Calculated properties

Formula, Space group, Functional, Remark, Mixing enthalpy with respect to C2/c BaC2 and C2/c SrC2 [meV per atom]
Ba3SrC8, "C2, #5", DFT-LDA, -, 3.376
BaSrC4, "P-1, #2", r²SCANh+SOC, doubtful: it includes the strain energy of another functional's geometry, 1.063